DFT results

| crystal | case | theory | remark | result |
|---|---|---|---|---|
| amorphous multicomponent oxide with In, Ga and Zn cations in a mole ratio of 5:1:6 | O atom (bonded to 1 In and 2 Zn at 2.00 to 2.05 Å), defect-free quenched configuration #4 | HSE06 on r2SCAN geometries | such values missed their lab check; a learned potential made the glass | electric quadrupole coupling constant C_Q of the O-17 nucleus -4.28 MHz |
| dissociation of gaseous GeF(OH)2⁺ into Ge(OH)2 and F⁺ | - | ωB97M-V//ωB97X-D3(BJ) | not checked against measurements | energy change on dissociation at 0 K 12.05 eV |
| clean W(110) | HfCl4 adsorbed on a full inhibitor layer of 1-hexyne (bound by BuCCH → C6H9* + ½ H2; 5.4 per nm²), surface cell area 1.48 nm² | transition-state theory on optB88-vdW//r2SCAN+rVV10 | not checked against measurements; with estimated vibrations | log10 of the molecular desorption rate constant in s⁻¹ at 150 °C 11.1; log10 of the molecular desorption rate constant in s⁻¹ at 250 °C 12.2; log10 of the molecular desorption rate constant in s⁻¹ at 350 °C 12.8 |
| interfacial Ti in the Rh(111)/N-TiN(111) coincidence interface (N-terminated TiN) | substituting on the most open Rh site, one solute atom per 1.00 nm², matched at 16:13 surface cells, rotated by 13.9°, TiN strained by -0.4% and -0.4% | r²SCAN | not checked against measurements; an idealized interface, with no sites tried inside the TiN | energy change on moving the solute from a substitutional site in bulk Rh to the segregation site -0.10 eV |
| amorphous Ga2O3 | O atom (bonded to 3 Ga; 2.79 Å from the defect) at interstitial H (charge -1; as a hydroxyl; nearest metals Ga at 2.4 Å, Ga at 2.6 Å, Ga at 2.7 Å, Ga at 2.8 Å and Ga at 2.9 Å) | LAK on r2SCAN geometries | such values missed their lab check; a learned potential made the glass; metals trap two of the electrons, and in HSE06 such forms are almost never as stable as charge +1; includes a lasting rearrangement of the glass | electric quadrupole coupling constant C_Q of the O-17 nucleus 4.47 MHz |
| Ni(NO) adsorbate on Ni-terminated δ-Ni2Si(100) (lattice axes b < a < c) | - | rev-vdW-DF2 | this method missed its lab check | reaction energy to form it from solid nickel and gaseous NH3, H2O and H2 2.01 eV |
| reaction Ir(Me-amd)(CO)2* → Ir(CH3NC(CH3)NCH2)(CO)2* + H* on Al/Ir-terminated IrAl(110) | Me-amd: N,N'-dimethylacetamidinate | rev-vdW-DF2 | this method puts whole depositions too far uphill | ΔE_r (each adsorbed species calculated separately) -0.12 eV |
| pair of neutral N and Bi atoms in vacuum | state: lowest found, ratio: interaction energy / unscreened nuclear repulsion energy | scalar-relativistic r2SCAN | not checked against measurements; lacks spin-orbit coupling, which matters here | φ(r = 1.4 Å) 0.00136; φ(r = 1.5 Å) 0.000546; φ(r = 1.6 Å) 6.88e-06; φ(r = 1.8 Å) -0.000515; φ(r = 2 Å) -0.000616 |
| the reaction Ir(acac)3* + O* → Ir(acac)2* + CH3C(O)2CHC(CH3)O* on Ir(211) | acac: acetylacetonate | r2SCAN+rVV10//rev-vdW-DF2 | this method puts whole depositions too far uphill | ΔE_r (each adsorbed species calculated separately) -2.48 eV |
| pair of neutral Sr and Os atoms in vacuum | lowest electronic state found, classical scattering, repulsive part of the potential, vs. center-of-mass energy | scalar-relativistic PBE0 | not checked against measurements | diffusion cross section at 100 eV 4.87 Å²; diffusion cross section at 300 eV 3.24 Å²; diffusion cross section at 1000 eV 1.88 Å²; diffusion cross section at 3000 eV 1.04 Å² |
| amorphous multicomponent oxide with In, Ga and Zn cations in a mole ratio of 2:1:1 | Ga atom (bonded to 4 O; 3.65 Å from the defect) at an O vacancy (charge 0; the missing O was bonded to 1 In, 1 Ga and 1 Zn; nearest metals Ga at 1.5 Å, In at 1.7 Å, Zn at 2.0 Å, Ga at 3.1 Å and Zn at 3.5 Å) | r²SCAN | not checked against measurements; a learned potential made the glass; with the core hole its sign may differ | Ga 1s binding energy shift in the initial-state approximation, relative to the Ga mean in the pristine film 0.00 eV; initial-state ΔBE(Ga 1s) vs. the same atom without the defect -0.01 eV |
| elementary step C2H6* → 2CH3* on CoAl(110) (Al/Co-terminated) | - | rev-vdW-DF2 | this method missed its lab check; only an estimate, as no saddle converged | activation energy from the adsorbed reactant 2.36 eV; E_a,app (from the gas-phase reactant) 2.14 eV |
| 4H-silicon carbide | point defect C(i), 4H polytype, charge 0, spin 1, about Cs symmetry, nucleus: Si with 4 C at 1.85 to 1.89 Å, 5.33 Å from the atom with the most spin, mean of 4 alike | r2SCAN on HSE06 geometries | the isotropic part lacks core polarization | isotropic hyperfine constant a(²⁹Si) -15.7 MHz; anisotropic part b of the silicon-29 hyperfine interaction (where A∥ = a + 2b) -0.97 MHz |
| an O vacancy in amorphous In-Ga-Zn oxide (In:Ga:Zn = 4:2:3) | 168-atom sample no. 3, Fermi level at the conduction band minimum, against ½O2 | HSE | a learned potential made the glass; not checked against measurements; corrected for the glass's own relaxation | E_form (q = +2, most stable site) 1.64 eV |
| amorphous InGaZnO4 | H atom (neighbours Ga at 1.55 Å (which has 3 O); nearest O at 2.58 and 2.61 Å) at an O vacancy holding one H (charge -1; as H on metal; the missing O was bonded to 1 In, 1 Ga and 2 Zn; nearest metals Ga at 2.0 Å, In at 2.1 Å, Zn at 2.3 Å, Zn at 2.4 Å and In at 3.6 Å) | r²SCAN | such values missed their lab check, which had only other elements; a learned potential made the glass; it may ionize in a larger cell; metals trap two of the electrons, and in HSE06 such forms are almost never as stable as charge +1 | ²H NMR quadrupolar coupling parameter C_Q 0.075 MHz; η_Q 0.14 |
| bare RuAl(110) | Cl atom (bonded to B) of intact adsorbed BCl3, coverage 1.00 per nm² | r2SCAN ΔSCF on r2SCAN+rVV10 geometries | its lab check passed, but had no case like this; at best metastable, as a reacted form is lower; a charge-transfer final state, so the main line may lie higher | Cl 2p3/2 core-electron binding energy (CEBE) from E_F on a scale anchored to one measured line 200.76 eV |
| gaseous ZrCl(OH)2⁻ | singlet, anion of: chlorodihydroxozirconium | B2GP-PLYP-D3(BJ)//ωB97X-D3(BJ) | - | ΔE_elec(triplet − singlet) 0.61 eV |
| amorphous multicomponent oxide with In, Ga and Zn cations in a mole ratio of 1:3:2 | O atom (bonded to 3 Ga and 1 Zn at 1.86 to 2.09 Å), defect-free quenched configuration #5 | LAK on r2SCAN geometries | such values missed their lab check; a learned potential made the glass | electric quadrupole coupling constant C_Q of the O-17 nucleus 1.93 MHz |
| 3R-molybdenum disulfide | point defect Nb(Mo), using elemental reference phases for the atomic chemical potentials | rev-vdW-DF2 with HSE06 band edges | not checked against measurements | midgap formation energy -1.11 eV; favoured charge state with the Fermi energy at the middle of the band gap -1 e |
| gaseous Mg(NEtMe)(OH)⁻ | doublet, anion of: (ethylmethylamido)(hydroxo)magnesium | ωB97X-D3(BJ) | - | zero point energy (ZPE) 3.292 eV |
| gaseous C6H5I | name: iodobenzene | ωB97M-V//ωB97X-D3(BJ) | - | first vertical ionization energy 8.75 eV; adiabatic ionization energy 8.64 eV |
| ZnO | K-for-Zn substitution, lowest formation energy configuration for each q | HSE | not checked against measurements | ε(0/-1) − E_VBM at ΔV/V = -1.5% (hydrostatic) 0.363 eV; ε(0/-1) − E_VBM at ΔV/V = +1.5% (hydrostatic) 0.426 eV; Fermi level above E_V at which the stable charge state changes between 0 and -1, with -2% biaxial strain in the (001) plane 0.333 eV; Fermi level above E_V at which the stable charge state changes between 0 and -1, with +2% biaxial strain in the (001) plane 0.458 eV; defect level E(0/-1) − E_v in the most stable orientation, uniaxially stressed along [100] to -1% strain 0.376 eV; defect level E(0/-1) − E_v in the most stable orientation, uniaxially stressed along [100] to +1% strain 0.392 eV |
| ZrO2 + 3.12 at.% Sr (cation basis), orthorhombic Pbca, antipolar, with 1.56% of O sites empty to balance the dopant charge | 0% biaxial strain relative to the polar phase's (111) plane, lowest-energy orientation for this phase, one Zr31SrO63 SQS cell | r2SCAN+rVV10 | not checked against measurements | shortest edge length of the pseudo-cubic unit cell 5.052 Å; intermediate pseudo-cubic cell parameter 5.111 Å; largest pseudocubic lattice parameter 5.277 Å |
| EtSH adsorbed on fluorinated bixbyite In2O3(111), with 3.4 bridging F per nm² | adsorbed as the whole molecule, 0.56 per square nanometre | HSE06-D3//r2SCAN+rVV10 | not checked against measurements | E_ad (negative values indicate attraction to the surface) -1.25 eV |